Rb4HfSe4 (I-42m) was studied in MS-PBEl, where its CBM effective mass equals 0.61 m_0.
Within mBJ, KYbO₂ (R3̄m) (using the RbYbO₂ cell parameters) is found to have a CBM effective mass of 0.51 m_0.
Sr₃Lu₂O₅Te (P4/mmm) was studied in DFT (PBEsol), where its CBM effective mass equals 0.34 m_0.
Within vdW-DF-C09, B1 rubidium fluoride (uniaxial [001] strain of +2%, laterally clamped) is found to have a CBM effective mass of 0.46 m_0.
Within r²SCAN+D4, C₄H₄N₈ (P2₁/c) (at 6 gigapascals) is found to have a CBM effective mass of 1.27 m_0.
Within r²SCAN+D3(BJ), C₄H₅N₂O₃P (P2₁/c) is found to have a CBM effective mass of 2.90 m_0.
Cs₂InBiI₆ (R3) (+1.5% [11̄00]/[0001] shear strain) was studied in hybrid DFT (HSE06) (remark: doubtful: the cells may differ in a second way, such as a distortion that only some of them made, so their differences needn't come from the stated change), where its CBM effective mass equals 0.12 m_0.
Within DFT (r2SCAN), ScSiO (R3̄m) is found to have a CBM effective mass of 0.79 m_0.
Within DFT (r2SCAN), Mg4Sb2S (I4/mmm) is found to have a CBM effective mass of 0.19 m_0.
Within HSEsol+SOC, C₄H₁₀NO₅Re (Pca2₁) (at 1 gigapascals) (remark: doubtful) is found to have a CBM effective mass of 7.88 m_0.
Within DFT (PBEsol), cesium hexafluorobromate (CsBrF₆) (R3̄m) (remark: doubtful) is found to have a CBM effective mass of 2.04 m_0.
Within DFT (PBEsol), α-SrSiO3 (C2/c) (+2.4% uniaxial strain along [010], other dimensions held) is found to have a CBM effective mass of 0.45 m_0.